compound & system & functional & remark & minimum Hf(molecule)–H(inhibitor) distance [Å] & precursor Hf height relative to the top of the undisturbed layer (highest heavy atom) [Å] & adsorbate net charge from Bader analysis [e] \\
\hline
amorphous HfO2 with 6.7×10¹⁴ OH/cm² & tetrakis(dimethylamido)hafnium adsorbed on a full inhibitor layer of trimethoxy(propyl)silane (bound by Si(nPr)(OMe)3 + H* → SiC5H13O2* + CH4O; 2.5 per nm²), 1.19 nm² periodic slab model & r²SCAN+rVV10 & one patch of a glass that a learned potential made & 3.48 & 2.2 & 0.01 \\
Ru (0001), bare & tetrakis(dimethylamido)hafnium adsorbed on a full inhibitor layer of methoxytrimethylsilane (bound by SiMe3(OMe) → SiC4H11O* + ½ H2; 2.5 per nm²), 1.57 nm² periodic slab model & r²SCAN+rVV10 & - & 2.99 & 2.8 & 0.02 \\
W (110), bare & HfCl4 adsorbed on a full inhibitor layer of hexanethiol (bound by HexSH → C6H13S* + ½ H2; 6.1 per nm²), less one molecule per cell,, 1.48 nm² periodic slab model & r²SCAN+rVV10 & the reference layer relaxed to a lower form & 3.23 & 1.9 & -0.07 \\
Cu (111), bare & methoxo(methyl)bis(methylcyclopentadienyl)hafnium adsorbed on a full inhibitor layer of acetylacetone (enol) (bound by Hacac → C5H7O2* + ½ H2; 2.7 per nm²), 1.48 nm² periodic slab model & r²SCAN+rVV10 & the inhibitors move aside, over an unknown barrier & 3.07 & 3.4 & 0.00 \\